First-principles data

At the MACE-MPA-0 (machine-learned potential) level, Rb₄PbP₂ (R3̄m) shows a wavenumber of the lowest-lying optical phonon at the Brillouin zone centre (negative if imaginary) of -67.91 cm-1.